Calculated properties

Compound, Space group, Functional, Result
As1 Cs2 Li1 S4, #36, r2SCAN+rVV10, energy of formation -1.06 eV per atom
intermetallic Sc₂Bi, #139, r2SCAN, shear modulus 26.4 GPa; Young's modulus 69.7 GPa; Poisson ratio 0.32; density 6.66 g/cm³; hydrostatic bulk modulus 63.8 GPa; universal anisotropy index 0.73